First-principles data

r2SCAN energies of spin-polarised determinants predicts that 3C-SiC:NV⁻ (cap Sn/Ge/Ge, strain ε = (+1.6%, +0.4%, 0%)) has a singlet-minus-triplet energy difference of 0.13 eV.

r2SCAN with broken-symmetry determinants gives the NV⁻ center in diamond with 1.45% ¹³C under (+1.5, −0.5, 0)% strain a singlet-minus-triplet energy difference of 0.27 eV.

r2SCAN with broken-symmetry determinants predicts that NV⁻ in 3C-SiC with cap Sn+Sn+Sn at (−2, −2, +2)% strain has a singlet-minus-triplet energy difference of 0.19 eV.